Within r2SCAN+U, Li<sub>2</sub>NiCl<sub>4</sub> (lithium nickel chloride) (space group Cmmm) is found to have a V/N of 18.7 Å³ per atom.

Ba<sub>4</sub>Te<sub>3</sub>Se (space group Cmmm) was studied in r2SCAN+rVV10, where its m<sub>e</sub>* along c equals 0.38 m₀, its electron effective mass along [100] equals 0.39 m₀ and its electron effective mass along b equals 0.43 m₀.